{"formula": "Ga2Al4S9", "sg": "Cmc21", "xc": "Meep, on r²SCAN with the gap of HSE06", "wire-grid extinction ratio at 193 nm [dB]": 35.3, "wire-grid transmittance at 193 nm [%]": 22}
{"formula": "CsTi2SbO6", "sg": "P63", "xc": "Meep, on r²SCAN with the gap of HSE06", "wire-grid extinction ratio at 193 nm [dB]": 41.8, "wire-grid transmittance at 193 nm [%]": 26}
{"formula": "LuYPt6", "sg": "Fm-3m", "xc": "Meep, on r²SCAN", "wire-grid extinction ratio at 193 nm [dB]": 16.1, "wire-grid transmittance at 193 nm [%]": 29}
{"formula": "NbTa4Ti3Gd4Ca3NaO28", "sg": "P1, triclinic", "xc": "Meep, on r²SCAN with the gap of HSE06", "wire-grid extinction ratio at 193 nm [dB]": 40.6, "wire-grid transmittance at 193 nm [%]": 26}
{"formula": "Bi2SrO4", "sg": "R-3m, rhombohedral", "xc": "Meep, on r²SCAN with the gap of HSE06", "wire-grid extinction ratio at 193 nm [dB]": 37.0, "wire-grid transmittance at 193 nm [%]": 29}
{"formula": "ZnMgSrN2", "sg": "P-3m1, trigonal", "xc": "Meep, on r²SCAN with the gap of HSE06", "wire-grid extinction ratio at 193 nm [dB]": 52.6, "wire-grid transmittance at 193 nm [%]": 27}
{"formula": "La2Ti2O7", "sg": "P21", "case": "gap: HSE06, wavelength: 193, period: 100, width: 30, height: 150", "xc": "Meep, on r²SCAN with the gap of HSE06", "wire-grid extinction ratio at 193 nm [dB]": 40.0, "wire-grid transmittance at 193 nm [%]": 26}
{"formula": "MgHfN2", "sg": "R-3m", "xc": "Meep, on r²SCAN with the gap of HSE06", "wire-grid extinction ratio at 193 nm [dB]": 25.4, "wire-grid transmittance at 193 nm [%]": 33}
{"formula": "VNa2Te2", "sg": "R-3m, rhombohedral", "xc": "Meep, on r²SCAN with the gap of HSE06", "wire-grid extinction ratio at 193 nm [dB]": 29.3, "wire-grid transmittance at 193 nm [%]": 27}
{"formula": "La2O2Te", "sg": "I4/mmm, tetragonal", "xc": "Meep, on r²SCAN+rVV10 with the gap of HSE06", "wire-grid extinction ratio at 193 nm [dB]": 38.7, "wire-grid transmittance at 193 nm [%]": 25}